Calculated properties

r2SCAN on a learned potential's paths gives O migration by the interstitial mechanism in Ti6C5O in C2/m (path: the easiest that leads in all three directions) a migration energy for three-dimensional diffusion of 0.66 eV.